DFT results

wolframite-type nickel molybdate | SevenNet-0 (machine-learned potential) (remark: not the ground state) | average volume per atom: 11 Å3/atom
PdAl (P213), Ni substituting for Pd, 1 in 16 | HSE06 | electronic density of states near the Fermi level (within about 0.4 eV): 0.233 states/eV per atom
stage-1 C$_6$Li (10-10), 7.5 Å film | WC | WF: 5.5 eV
Hf$_2$Mo$_3$Si$_4$ (P2$_1$/c, monoclinic) | r2SCAN | average volume per atom: 15 Å3/atom
NbRh (P4/mmm, tetragonal), vanadium replacing Nb, 1 in 16 | HISS | electronic density of states near the Fermi level (within about 0.4 eV): 0.619 states/eV per atom
Ir$_2$RhY$_3$Zn$_3$ (P-62m, hexagonal), $\mathrm{Pd_{Ir}}$, 25% Pd | LDA | electronic density of states near the Fermi level (within about 0.4 eV): 0.534 states/eV per atom
BiOS$_2$Te (P4/nmm, tetragonal), $\mathrm{Te_{Bi}}$ (q = 0), 40-atom cell | TM | electronic density of states near the Fermi level (within about 0.4 eV): 0.183 states/eV per atom
orthorhombic silver niobium selenide AgNbSe3 (Cmcm, orthorhombic), (100) facet, 6.9 Å film | r2SCAN | surface energy per unit area: 0.6 J m⁻²
As$_2$BRb$_3$ (C2/c, monoclinic) | SevenNet-0 (machine-learned potential) (remark: doubtful: it relaxed to a cell whose proportions differ from the given one's by over 8%) | formation energy: -0.4 eV per atom
MoTa$_3$W$_4$ (P4/mmm, tetragonal), $\mathrm{Bi_{Ta}}$ (site 2 of 2), 1 in 12 | optB86b-vdW | electronic density of states near the Fermi level (within about 0.4 eV): 0.590 states/eV per atom
MgIn3Sn2, (010) film, about 14 Å thick (on the ordered crystal's own axes), with Ge for the outermost Sn | HSE06 | WF: 4.1 eV
RuSiTa (P2$_1$/m, monoclinic) | r2SCAN+SOC (remark: doubtful: it includes the strain energy of another functional's geometry) | formation energy: -0.7 eV per atom
gold (Im-3m, cubic), $\mathrm{Co_{Au}}$, 6.25% Co | HSE06 | electronic density of states near the Fermi level (within about 0.4 eV): 0.259 states/eV per atom | degree of spin polarisation around E$_F$: -3.83 % | total spin moment per cell: 2.236 μ_B | max. atomic spin moment m$_s$: 2.130 μ_B
chalcopyrite copper aluminum disulfide, $\mathrm{Se_{Al}}$, 1 in 8 | mBEEF (remark: doubtful) | total spin moment per cell: 0.999 μ_B
Al$_2$HfTi$_2$, (100)-oriented film, about 7 Å thick (on the ordered crystal's own axes), with Ga for the outermost Al | HSE12s | calculated band gap E$_g$: 0.0 eV
AgBS$_2$, (001)-oriented film, about 9 Å thick (on the ordered crystal's own axes) | HSE12 | ionisation energy: 6.8 eV